- orthorhombic Zr3GeN (space group Cmcm, no. 63): linear response in r2SCAN electron-phonon coupling strength 0.367
- rhombohedral HfZrN2 (space group R-3m, no. 166): linear response in PBEsol electron-phonon coupling strength 0.67
- orthorhombic CaPdIn (space group Pnma, no. 62): linear response in r2SCAN electron-phonon coupling strength 0.297
- YZr2Ru3 (space group P4/mmm): linear response in r2SCAN electron-phonon coupling strength 0.11
- rhombohedral PrZrN2 (space group R-3m, no. 166): linear response in r2SCAN electron-phonon coupling strength 0.55
- orthorhombic TiSn2 (space group Fddd, no. 70): linear response in PBEsol electron-phonon coupling strength 0.55
- Ta4N5 (space group I4/m): linear response in PBEsol electron-phonon coupling strength 0.69
- Sc3GaN2 (space group P63/mmc): linear response in PBEsol electron-phonon coupling strength 0.67